First-principles data

Task: estimate the PBEsol ΔSCF on r2SCAN+rVV10 geometries result for a surface Cu atom (bonded to 9 Cu, and to Cl and Mo of the adsorbate; level with the adsorbate-free surface's top heavy atom; one of 2 alike) beside reacted MoOCl4 (split into Cl3MoO (on Cu) and Cl (on Cu)) on clean Cu(111) surface (at a coverage of 1.14/nm²) (remark: its lab check passed, but had no case like this; other products may be lower).
Answer: Cu 2p3/2 core-electron binding energy (CEBE) from EF on a scale anchored to one measured line 932.61 eV and binding energy offset of the copper 2p3/2 photoemission peak from the substrate's own peak -0.20 eV